{"formula": "hexagonal lanthana", "case": "Hf(La)–Zr(La) complex, charge +1, spin 1/2, about Cs symmetry, nucleus: La with 7 O at 2.38 to 2.89 Å, 3.49 Å from the atom with the most spin, mean of 2 alike", "xc": "DD-PBE0 on HSE06 geometries", "remark": "this charge is never the stable one; the isotropic part lacks core polarization", "isotropic part of the ¹³⁹La hyperfine tensor [MHz]": 20.6, "¹³⁹La dipolar hyperfine term A_dip (A∥ = A_iso + 2A_dip) [MHz]": 6.06}